Calculated properties

mBJ gives rhombohedral Mg$_2$TiSnO$_6$ (#146) a hole eff. mass (directional harmonic avg.) of 2.071 m_0.

revPBE+D3(BJ) predicts that a two-dimensional structure of orthorhombic SrH$_4$O$_3$ (#26) (2L) (remark: doubtful) has a hole eff. mass (directional harmonic avg.) of 3.713 m_0.